DFT results

1. MgIn2S4 (I-42m): r2SCAN formation energy -1.0 eV/atom
2. TlLaSe2 (R-3m): r²SCAN+rVV10 formation energy -1.6 eV/atom
3. SrAg2Sn2 (I4/mmm): r2SCAN formation energy -0.4 eV/atom